First-principles data

ZnSnN2 [Pm]
functional: HSE06
remark: doubtful: it includes the strain energy of another functional's geometry
energy relative to the Pna21 order: 109.0 meV/atom

ZnGeN2 [Pmn21]
functional: PET-OMat-S (machine-learned potential)
energy relative to the Pna21 order: 136.3 meV/atom